Computed values

Within r2SCAN, CaLa<sub>14</sub>Sr (space group P4/mmm) is found to have a distance between nearest lanthanum atoms of 3.75 Å, a closest Ca–La contact distance of 3.81 Å and a closest Sr–La contact distance of 3.81 Å. Within r2SCAN, Au<sub>2</sub>BaCa (space group Amm2) is found to have a ratio of absorption cross-section to particle volume for a small sphere suspended in water at wavelengths of 400 to 700 nm of 30 μm²/μm³ and a ratio of absorption cross-section to particle volume for a small sphere suspended in water at wavelengths of 700 to 1350 nm of 9.5 μm²/μm³. RbDy2Cl7 (space group Pnma) was studied in r²SCAN+rVV10, where its hole effective mass along the b axis equals 1.3 mₑ, its hole eff. mass (c direction) equals 20 mₑ and its m*<sub>h</sub>,a equals 45 mₑ. Within r2SCAN, Cu<sub>6</sub>FeGeSe<sub>8</sub> (space group F-43m) is found to have a plasma frequency of 2.37 eV, a root-mean-square Fermi velocity of 2.49 ×10⁵ m/s, a ρ<sub>0</sub> × λ of 29.0 ×10⁻¹⁶ Ω m² and a current spin polarisation P of 88 %. Within r2SCAN, Al<sub>2</sub>La<sub>4</sub>O<sub>9</sub> (space group P2<sub>1</sub>/c) is found to have a rate of change of the band gap with pressure of 27.1 meV/GPa, a computed band gap volume deformation potential of -3.18 eV, a computed V(∂E<sub>g</sub>^dir/∂V) of -3.20 eV and a B of 117 GPa. MgMoRh<sub>6</sub> (space group P4/mmm) was studied in r2SCAN, where its plasma frequency equals 4.97 eV, its root-mean-square Fermi velocity equals 3.53 ×10⁵ m/s, its ρ<sub>0</sub> × λ equals 8.33 ×10⁻¹⁶ Ω m², its ħω_p,min equals 4.28 eV, its ω<sub>p</sub>,max equals 5.28 eV and its resistivity–mean free path product along the best axis equals 7.53 ×10⁻¹⁶ Ω m². AgGe<sub>4</sub>La<sub>2</sub>Pd<sub>3</sub> (space group P-4m2) was studied in r2SCAN, where its ε′(633 nm) equals -2.1 and its imaginary part of the dielectric constant at a wavelength of 633 nm equals 12. Within r2SCAN, NPtTaV<sub>2</sub> (space group P4/mmm) is found to have an avg. Bader vol. (Ta) of 12.8 Å^3, an avg. Bader vol. (V) of 9.9 Å^3, an avg. Bader vol. (Pt) of 23.9 Å^3 and an avg. Bader vol. (N) of 9.6 Å^3. BHfInTi<sub>2</sub> (space group P4/mmm) was studied in r2SCAN, where its Fermi-level density of states g(E<sub>F</sub>) in the presence of SOC equals 0.28 per eV per atom. MgNi<sub>2</sub>Zn<sub>2</sub> (space group P4/mbm) was studied in r2SCAN, where its closest Ni–Zn contact distance equals 2.42 Å and its distance between nearest magnesium atoms equals 2.72 Å. HfHSBr (space group R3m) was studied in r²SCAN+rVV10, where its closest Hf–H contact distance equals 2.03 Å, its closest Hf–S contact distance equals 2.55 Å and its closest H–Br contact distance equals 2.71 Å. Within r2SCAN, Mg2CoSn2 (space group C2/c) is found to have a formation enthalpy of -0.01 eV atom⁻¹.